Calculated properties

unimolecular decomposition of CF3CHFCF3(g) to CF3CHFCF2(g) and F(g), parent molecule: 1,1,1,2,3,3,3-heptafluoropropane
functional: B2GP-PLYP-D3(BJ)//ωB97X-D3(BJ)
remark: not checked against measurements
bond dissociation energy at 0 K: 5.18 eV

gas-phase dissociation BuPO3H2 → CH3CHCH2CH2P(O)(OH)2 + H, parent molecule: butylphosphonic acid
functional: PBE0-D3(BJ)//ωB97X-D3(BJ)
remark: not checked against measurements
bond dissociation energy at 0 K: 4.00 eV

gas-phase dissociation Me2CO → CH3C(O)CH2 + H, parent molecule: acetone
functional: PBE0-D3(BJ)//ωB97X-D3(BJ)
remark: not checked against measurements
bond dissociation energy at 0 K: 3.94 eV

unimolecular decomposition of WBr5(g) to WBr4(g) and Br(g)
functional: CCSD(T)//ωB97X-D3(BJ)
remark: not checked against measurements
bond dissociation energy at 0 K: 2.00 eV

gas-phase dissociation GaMeCl → GaMe + Cl
functional: ωB97M-V//ωB97X-D3(BJ)
remark: not checked against measurements
bond dissociation energy at 0 K: 2.89 eV

gas-phase dissociation ZnMe(OSiH3) → Zn(OSiH3) + CH3
functional: PBE0-D3(BJ)//ωB97X-D3(BJ)
remark: not checked against measurements
bond dissociation energy at 0 K: 3.19 eV

unimolecular decomposition of C3F3(g) to CFCCF(g) and F(g), parent molecule: trifluoropropargyl radical
functional: ωB97M-V//ωB97X-D3(BJ)
remark: not checked against measurements; a ground state's spin is unsure
bond dissociation energy at 0 K: 4.62 eV

gas-phase dissociation SnMe(NH2)2 → Sn(NH2)2 + CH3
functional: ωB97M-V//ωB97X-D3(BJ)
remark: not checked against measurements
bond dissociation energy at 0 K: 0.85 eV

gas-phase dissociation Zn(nBu) → Zn + nBu
functional: PBE0-D3(BJ)//ωB97X-D3(BJ)
remark: not checked against measurements
bond dissociation energy at 0 K: 0.49 eV

the gas-phase dissociation BMe2(PH3) → BMe(PH3) + CH3
functional: B2GP-PLYP-D3(BJ)//ωB97X-D3(BJ)
remark: not checked against measurements; a ground state's spin is unsure
bond dissociation energy at 0 K: 3.88 eV

unimolecular decomposition of Al(CF3)Cl(g) to Al(CF3)(g) and Cl(g)
functional: ωB97M-V//ωB97X-D3(BJ)
remark: not checked against measurements
bond dissociation energy at 0 K: 3.27 eV

unimolecular decomposition of ZrOCl(g) to ZrCl(g) and O(g)
functional: CCSD(T)//ωB97X-D3(BJ)
remark: not checked against measurements; some of this molecule's thresholds have a large triples correction; a ground state's spin is unsure
bond dissociation energy at 0 K: 8.08 eV

unimolecular decomposition of IrH2Cl2(g) to IrH2Cl(g) and Cl(g)
functional: ωB97M-V//ωB97X-D3(BJ)
remark: not checked against measurements
bond dissociation energy at 0 K: 3.38 eV

the gas-phase dissociation GeH3(SiH3) → GeH2(SiH3) + H
functional: B2GP-PLYP-D3(BJ)//ωB97X-D3(BJ)
remark: not checked against measurements
bond dissociation energy at 0 K: 3.40 eV

gas-phase dissociation C3F8 → n-C3F7 + F, parent molecule: octafluoropropane
functional: r²SCAN-D4//ωB97X-D3(BJ)
remark: not checked against measurements
bond dissociation energy at 0 K: 5.15 eV

gas-phase dissociation n-C5H12 → CH3CH2CH2CH2CH2 + H, parent molecule: pentane
functional: ωB97M-V//ωB97X-D3(BJ)
remark: not checked against measurements
bond dissociation energy at 0 K: 4.30 eV

the gas-phase dissociation InCl(NEtMe) → In(NEtMe) + Cl
functional: CCSD(T)//ωB97X-D3(BJ)
remark: not checked against measurements
bond dissociation energy at 0 K: 2.31 eV

gas-phase dissociation MoCl3(NEtMe) → MoCl3 + NEtMe
functional: B2GP-PLYP-D3(BJ)//ωB97X-D3(BJ)
remark: not checked against measurements
bond dissociation energy at 0 K: 3.13 eV

the gas-phase dissociation La(NH2)3 → La(NH2)2 + NH2
functional: r²SCAN-D4//ωB97X-D3(BJ)
remark: not checked against measurements
bond dissociation energy at 0 K: 3.84 eV

gas-phase dissociation SiMe2(OSiMe3) → SiMe(OSiMe3) + CH3
functional: B2GP-PLYP-D3(BJ)//ωB97X-D3(BJ)
remark: not checked against measurements
bond dissociation energy at 0 K: 2.30 eV

gas-phase dissociation Mo(cod)(CO) → Mo(cod) + CO, cod: 1,5-cyclooctadiene
functional: PBE0-D3(BJ)//ωB97X-D3(BJ)
remark: not checked against measurements
bond dissociation energy at 0 K: 1.60 eV

gas-phase dissociation La(OMe) → La + OCH3
functional: ωB97M-V//ωB97X-D3(BJ)
remark: not checked against measurements; an atom's spin-orbit lowering may be too small
bond dissociation energy at 0 K: 4.91 eV

unimolecular decomposition of WOF4(g) to WOF3(g) and F(g)
functional: PBE0-D3(BJ)//ωB97X-D3(BJ)
remark: not checked against measurements
bond dissociation energy at 0 K: 5.45 eV

P(SiH3)3(g) dissociating to P(SiH3)2(g) and SiH3(g)
functional: CCSD(T)//ωB97X-D3(BJ)
remark: not checked against measurements
bond dissociation energy at 0 K: 3.13 eV